rhombohedral lithium niobate (R3c), Ru_{Li} defect / G₀W₀@r2SCAN + r2SCAN relaxation energies (remark: less sure for a partly filled d or f shell; an unsure finite-size correction; the carriers may be the host's own; a charge may not be stable; the host's gap is unsure; not converged with the cell's size; not checked against measurements) / ε(6+/7+) − E_v 0.47 eV
Ge-for-Mo substitution in a freestanding 2H-phase MoTe₂ monolayer / rev-vdW-DF2 (remark: such values missed their lab check) / ε(2-/-) − E_v 1.27 eV / E_c − ε(2-/-) -0.17 eV / CTL (-1/-2) w.r.t. vacuum -3.81 eV
4H-silicon carbide, Siᵢ defect, μ_tot(q = +4) = 0 μB, μ_tot(q = +3) = 1 μB, q = +4 in a metastable atomic configuration / r2SCAN (remark: one charge is never the lowest (negative U); one charge would lose its carrier to a band; this method missed its lab check) / ε(3+/4+) − E_v -0.35 eV / E_c − ε(3+/4+) 2.96 eV
IGZO (InGaZnO₄) (P2/m), F_{O}–Fᵢ complex, ordered cations, ground-state configuration in each charge state / HSEsol (remark: its two charges lie on unlike sites or axes; not checked against measurements) / ε(0/+) − E_v 0.41 eV / pressure coefficient of the (+1/0) transition level relative to the valence band maximum -13 meV/GPa / pressure coefficient of E_C − ε(+1/0) 36 meV/GPa
interstitial Al in amorphous SiO₂, average of the lowest-energy sites of the cells / r2SCAN (remark: not checked against measurements; a learned potential made the glass) / ε(+/3+) − E_v 1.62 eV / ε(0/+) − E_v 4.11 eV
gallium phosphide (GaP), Tiᵢ defect / DD-RSH-CAM (remark: a lower state may be missing; less sure for a partly filled d or f shell; a charge may not be stable; this method missed its lab check) / ε(2+/3+) − E_v 0.06 eV / E_c − ε(2+/3+) 2.25 eV
silicon (Si), B_{Si}–V_{Si} complex, most favourable atomic arrangement for each defect charge / HSE06 / ε(0/+) − E_v 0.24 eV / pressure coefficient of the (+1/0) transition level relative to the valence band maximum -37 meV/GPa / pressure coefficient of E_C − ε(+1/0) 19 meV/GPa
gallium nitride (GaN), Wᵢ defect, total spin moment of 1 μB in the +5 charge state and 0 μB in the +4 charge state / HISS (remark: an unsure charge correction; this method missed its lab check) / ε(4+/5+) − E_v 0.69 eV / E_c − ε(4+/5+) 3.37 eV
CuAu-I Ga₀.₅Al₀.₅As, Mg_{Al} defect, alloy with an ordered atomic arrangement / r2SCAN with HSE06 band edges + a hydrogenic model with r2SCAN's band mass (remark: this method missed its lab check) / ε(-/0) − E_v 0.04 eV / E_c − ε(-/0) 1.81 eV
zinc selenide (ZnSe), Ti_{Zn} defect / DD-RSH-CAM (remark: less sure for a partly filled d or f shell; a charge may not be stable; this method missed its lab check) / ε(+/2+) − E_v 0.30 eV / E_c − ε(+/2+) 2.79 eV
(OH)_Se defect in isolated 1L 1T-HfSe₂ / HSE06 (remark: depends on the cell's size; one charge is never the lowest in HSE06 (negative U); such values missed their lab check) / ε(-/0) − E_v 1.09 eV / E_c − ε(-/0) 0.28 eV / CTL (0/-1) w.r.t. vacuum -5.05 eV
N_O in amorphous In-Ga-Zn-O (In:Ga:Zn = 4:2:3), O site originally coordinated by Ga (1.85 Å) and two In (2.09 and 2.14 Å) / r2SCAN (remark: a learned potential made the glass; not checked against measurements, and a related check on crystals missed; one site in one model; includes a lasting rearrangement of the glass) / ε(-/+) − E_v 0.52 eV
2H-WSe2 (P63/mmc), Si on Se's site / HSE06 (remark: a charge may not be stable) / ε(2-/-) − E_v 1.36 eV / E_c − ε(2-/-) 0.15 eV
zirconia (ZrO₂) (P4₂/nmc), Cu_{Zr} defect / DD-RSH-CAM (remark: less sure for a partly filled d or f shell; this method missed its lab check) / ε(3-/2-) − E_v 5.15 eV / E_c − ε(3-/2-) 1.51 eV
alpha-alumina (R3̄c), Rh_{Al} defect, total spin moment of 2 μB in the +2 charge state and 1 μB in the +1 charge state / DD-r2SCAN / ε(+/2+) − E_v 1.08 eV / E_c − ε(+/2+) 9.07 eV
α-silicon nitride, Sr_{Si} defect, Wyckoff 6c, CN = 4 (N), d_avg = 1.74 Å / DD-RSH-CAM (remark: a charge may not be stable) / ε(-/0) − E_v 3.37 eV / E_c − ε(-/0) 3.88 eV / ε(2-/-) − E_v 3.58 eV / E_c − ε(2-/-) 3.67 eV
alpha-quartz SiO2 (P3221), interstitial Ag / r2SCAN with HSE06 band edges (remark: a lower state may be missing; less sure for a partly filled d or f shell; the host's gap may be too narrow) / ε(-/+) − E_v 6.01 eV / E_c − ε(-/+) 1.78 eV
N on O's site in amorphous In-Ga-Zn oxide (In:Ga:Zn = 5:1:3), at an O site originally bonded to In at 2.07 Å, Zn at 2.15 Å, In at 2.23 Å, In at 2.34 Å / HSE06 (remark: a learned potential made the glass; not checked against measurements, and a related check on crystals missed; one site in one model; may include the glass's own relaxation) / ε(-/+) − E_v 1.82 eV
ordered Sc₀.₁₂₅Al₀.₈₇₅N (Cm), In_{Al} defect, ordered-alloy cell, site 2a, N coordination number 4, mean interatomic distance to these N atoms 1.91 Å / r2SCAN with HSE06 band edges (remark: a charge may not be stable; the host's gap may be too narrow) / ε(-/0) − E_v 5.15 eV / E_c − ε(-/0) 0.20 eV / ε(2-/-) − E_v 5.26 eV / E_c − ε(2-/-) 0.08 eV
ceria (CeO₂), Zn_{Ce} defect / DD-RSH-CAM (remark: r2SCAN misplaces the host's 4f levels) / ε(0/+) − E_v 1.92 eV / E_c − ε(0/+) 3.21 eV / ε(2-/0) − E_v 2.17 eV / E_c − ε(2-/0) 2.97 eV
GeSi3 (P-4m2), As on Si's site, an ordered alloy, on the 2g site with 2 Si + 2 Ge neighbours at a mean 2.38 Å / r2SCAN with HSE06 band edges + a hydrogenic model with r2SCAN's band mass (remark: this method missed its lab check) / ε(0/+) − E_v 0.90 eV / E_c − ε(0/+) 0.03 eV
ordered In₀.₁₂₅Al₀.₈₇₅N (Cm), As_{Al} defect, ordered-alloy cell, site 2a, N coordination number 4, mean interatomic distance to these N atoms 1.91 Å / DD-RSH-CAM / ε(0/2+) − E_v 3.43 eV / E_c − ε(0/2+) 1.80 eV
boron carbide (B₄C) (Cm), Asᵢ defect / r2SCAN with HSE06 band edges (remark: a lower state may be missing; a charge may not be stable; the host's gap may be too narrow; the guest may have taken a host atom's site) / ε(+/2+) − E_v 0.39 eV / E_c − ε(+/2+) 3.41 eV
indium phosphide (InP), Ge_{In} defect / DD-RSH-CAM + a hydrogenic model with r2SCAN's band mass (remark: this method missed its lab check) / ε(0/+) − E_v 1.45 eV / E_c − ε(0/+) 0.00 eV
Te substituting for Ga in free-standing monolayer GaTe / rev-vdW-DF2 (remark: such values missed their lab check) / ε(2-/-) − E_v 2.19 eV / E_c − ε(2-/-) -0.74 eV / CTL (-1/-2) w.r.t. vacuum -3.31 eV
single Ni adatom on a freestanding 1T-PtS₂ monolayer / r2SCAN+rVV10+SOC (remark: the same atoms are lower as another defect; such values missed their lab check) / ε(0/+) − E_v 0.67 eV / E_c − ε(0/+) 1.35 eV / CTL (+1/0) w.r.t. vacuum -5.93 eV / ε(-/0) − E_v 1.85 eV / E_c − ε(-/0) 0.17 eV / CTL (0/-1) w.r.t. vacuum -4.75 eV
Be_Sn in free-standing monolayer 1T-SnS₂ / rev-vdW-DF2 (remark: such values missed their lab check) / ε(2-/0) − E_v 1.79 eV / E_c − ε(2-/0) -0.31 eV / CTL (0/-2) w.r.t. vacuum -5.15 eV
oxygen interstitial (O_i) in amorphous Ga-Zn oxide with Ga:Zn = 2:1, at a site where it rests at charge 0 as a peroxide ion, with O bonded to Ga at 1.92 Å, Zn at 1.96 Å, and O bonded to Ga at 1.87 Å / HSE06 (remark: a learned potential made the glass; not checked against measurements, and a related check on crystals missed; one site in one model) / ε(2-/0) − E_v 0.90 eV
silicon carbodiimide nitride (Si₂CN₄) (Aea2), Gd_{Si} defect / DD-RSH-CAM (remark: the carriers may be the host's own; a charge may not be stable; this method missed its lab check; 4f levels left out) / ε(0/3+) − E_v 1.18 eV / E_c − ε(0/3+) 6.29 eV
an extra In atom in amorphous SiOCN with 11% H, mean over cells' lowest sites / HSE06 on r2SCAN geometries (remark: not checked against measurements; the glass is a bond-switching model; charge or spin leaves the guest in some cells; inside a band) / ε(2+/3+) − E_v -0.26 eV
alpha-TeO2 (P41212), Si on Te's site / DD-RSH-CAM (remark: the host's gap may be too wide) / ε(2-/0) − E_v 3.56 eV / E_c − ε(2-/0) 1.37 eV
monoclinic HfO2 (P21/c), N on O's site next to interstitial Li, in its lowest form at each charge / r2SCAN (remark: the pair may not be bound; not checked against measurements) / ε(2+/3+) − E_v 0.72 eV / pressure coefficient of the (+3/+2) transition level relative to the valence band maximum 8 meV/GPa / pressure coefficient of E_C − ε(+3/+2) -3 meV/GPa